Calculated properties

- SrPbHf2O6 (P4/mmm): GGA-PBEsol mass density 9.002 g cm⁻³, average nearest-neighbor distance 2.216 angstrom, unit-cell parameter a 4.100 angstrom, lattice parameter c 8.205 angstrom, mean Hf-site bond distance (CN = 6) 2.051 angstrom
- MoReC2Se2 (P2/m): DFT-LDA formation energy 0.64 eV atom⁻¹